Computed values

GaAg₂Sc₃ in P4/mmm, tetragonal / DFT (r2SCAN) / number of electrons in occupied 4p states per Ga atom 2.6 / gallium 4p band centre (filled states only, Fermi level at zero) -2.42 eV
AlFe₆Si in P4/mmm, tetragonal / DFT (r2SCAN) / number of electrons in occupied 3d states per Fe atom 6.8 / iron 3d band centre (filled states only, Fermi level at zero) -2.87 eV / number of electrons in occupied 3p states per Al atom 2.6 / aluminum 3p band centre (filled states only, Fermi level at zero) -4.08 eV / number of electrons in occupied 3p states per Si atom 3.2 / silicon 3p band centre (filled states only, Fermi level at zero) -4.82 eV